First-principles data

r²SCAN gives a Zn atom (bonded to 4 O; 2.44 Å from the defect) at an O vacancy holding two H (charge +2; as one H on metal and a hydroxyl; the missing O was bonded to 1 Ga and 3 Zn; nearest metals Ga at 1.7 Å, Zn at 2.1 Å, Zn at 2.3 Å, Zn at 2.9 Å and Ga at 3.4 Å) in Ga-Zn-O in the amorphous phase (Ga:Zn at. ratio 1:2) (remark: such values missed their lab check; a learned potential made the glass; the sign means little, as η is near 1) a ⁶⁷Zn C_Q of 20.1 MHz and an electric-field-gradient (EFG) asymmetry η of 0.97.

RPBE on r2SCAN geometries gives the Sb_B defect in niobium boride NbB2 [P6/mmm, hexagonal] (remark: not checked against measurements) a dissolution energy of Sb with elemental bulk Sb and B as reference states of 9.37 eV.